Q: What does r2SCAN give for V3CS2 in R-3m?
A: The largest local moment is 1.93 μ_B, the magnetization is 0.00 T, the spin polarization ratio at the Fermi energy (absolute value) is 0.00 % and the FM stabilisation energy against the most favourable competing order is -301 meV per magnetic atom.